BiSc2N3 (bismuth scandium nitride) in Immm, no. 71, (010) surface plane, 7.2 Å film; SevenNet-l3i5 (machine-learned potential); surface energy 0.55 J/m2
In2BiTe3 in P-3m1, (10-10) surface, 15.3 Å film; PBE; work function 4.04 eV
GeCrTe3, sheet; MS2; largest spin moment on one atom 2.811 μB
AlW2 in Fmmm, (001) surface, 19.6 Å film; PBEsol; work function 5.65 eV
TiMoN2 (titanium molybdenum nitride) in P-6, no. 174, Bi(Mo) defect (site 1 of 3), 1 in 9; SCAN (remark: doubtful: it includes the strain energy of another functional's geometry); substitution energy 5.88 eV
CuSe (copper selenide) in P4/nmm, no. 129, V(Se)^{0} defect, 32-atom cell; PBE+D3(BJ); density of states within about 0.4 eV of the Fermi level 0.678 states/eV per atom
low quartz (SiO2), N(O) defect, 16.7% N; PBEsol; calculated widest gap near the Fermi level 4.093 eV; calculated gap between filled and empty levels 0.489 eV [measured: undoped SiO2 (quartz, P3121): band gap = 9.0 eV (approximate)]
ordered Hf0.25Zr0.25Ti0.5S2 in P2, no. 3; PBE; density 4.098 g/cm³; mean distance to the nearest neighbour 2.393 Å; lattice constant a 5.635 Å; lattice constant b 7.190 Å; lattice constant c 6.219 Å; β of the conventional cell 90.02 °